Calculated properties

B1 InN
functional: GGA-PBEsol
DOS near E_F (about ±0.4 eV): 0.174 states/eV per atom
highest Gamma-point phonon wavenumber of the calculated cell: 479.0 cm^-1

Li2MgAg4Cd (No. 166), In_Cd defect, 1/4 substitution
functional: LDA
DOS near E_F (about ±0.4 eV): 0.312 states/eV per atom

Nb4S5Se3 (No. 156)
functional: r2SCAN+D3(BJ)
remark: doubtful: the average over energy may be far from the value at the Fermi level itself, and can even change the other way
DOS near E_F (about ±0.4 eV): 0.673 states/eV per atom

C15 CaAl2 (Fd-3m), La substituting for Ca, 25% La
functional: r²SCAN
DOS near E_F (about ±0.4 eV): 0.482 states/eV per atom

TiRuO4 (P-421m)
functional: GGA-PBE
DOS near E_F (about ±0.4 eV): 0.527 states/eV per atom

AgCuIn4 (No. 97), Ge_In defect, with 25% germanium
functional: GGA-PBEsol
DOS near E_F (about ±0.4 eV): 0.335 states/eV per atom

Hf3Co2Si3 (No. 63), Ti_Hf defect (15-fold site), with 16.7% titanium
functional: r2SCAN+rVV10
DOS near E_F (about ±0.4 eV): 0.684 states/eV per atom

Pt4GeSi (No. 65), V_Ge^0 defect, calculated in a cell of 24 atoms
functional: GGA-PBE
DOS near E_F (about ±0.4 eV): 0.346 states/eV per atom

CrCTe (Pmn21)
functional: PBE+rVV10L
DOS near E_F (about ±0.4 eV): 0.410 states/eV per atom
spin polarization near the Fermi level: 48.76 %
maximum local spin moment: 2.383 μB

NbMoS2Se2 (P3m1)
functional: PBE+D3(BJ)
remark: doubtful: the average over energy may be far from the value at the Fermi level itself, and can even change the other way
DOS near E_F (about ±0.4 eV): 0.381 states/eV per atom

YRh3B (No. 166)
functional: GGA-PBEsol
DOS near E_F (about ±0.4 eV): 0.533 states/eV per atom

Al2Ir (No. 123), Ni_Ir defect, 1/8 substitution
functional: GGA-PBEsol
DOS near E_F (about ±0.4 eV): 0.350 states/eV per atom

Si8C7Ge (No. 6), As_C defect (site 5 of 7), with 14.3% arsenic
functional: r²SCAN
DOS near E_F (about ±0.4 eV): 0.093 states/eV per atom

CrN (No. 139), V_N^0 defect, calculated in a cell of 32 atoms
functional: GGA-PBEsol
DOS near E_F (about ±0.4 eV): 0.735 states/eV per atom
spin polarization near the Fermi level: 2.46 %
cell spin magnetic moment: 2.003 μB
maximum local spin moment: 2.180 μB

TaWSi4 (No. 12), Nb_W defect, with 25% niobium
functional: GGA-PBEsol
DOS near E_F (about ±0.4 eV): 0.249 states/eV per atom

RuNbO4 (No. 65)
functional: r²SCAN
DOS near E_F (about ±0.4 eV): 0.484 states/eV per atom
spin polarization near the Fermi level: -61.98 %
maximum local spin moment: 0.847 μB

NbW2MoS8 (Pmm2)
functional: r2SCAN+rVV10
DOS near E_F (about ±0.4 eV): 0.226 states/eV per atom

FePt2Ni (No. 123), Cu_Fe defect, with 12.5% copper
functional: GGA-PBE
DOS near E_F (about ±0.4 eV): 0.897 states/eV per atom
spin polarization near the Fermi level: -42.63 %
cell spin magnetic moment: 34.44 μB
maximum local spin moment: 3.172 μB

TaNbC (No. 156), vanadium substituting for Nb, with 11.1% vanadium
functional: GGA-PBE
DOS near E_F (about ±0.4 eV): 0.386 states/eV per atom

WMo2C3 (No. 187), N_i^0 defect, calculated in a cell of 24 atoms
functional: GGA-PBEsol
DOS near E_F (about ±0.4 eV): 0.187 states/eV per atom

BaNb3O6 (No. 160)
functional: GGA-PBEsol
DOS near E_F (about ±0.4 eV): 0.403 states/eV per atom

HfNbCN (No. 160), Nb_Hf^0 defect, calculated in a cell of 28 atoms
functional: GGA-PBE
DOS near E_F (about ±0.4 eV): 0.309 states/eV per atom

HfZrCSi (No. 26)
functional: r²SCAN
DOS near E_F (about ±0.4 eV): 0.262 states/eV per atom

HfNb3N4 (No. 44), Nb_Hf^0 defect, calculated in a cell of 32 atoms
functional: revTPSS
DOS near E_F (about ±0.4 eV): 0.286 states/eV per atom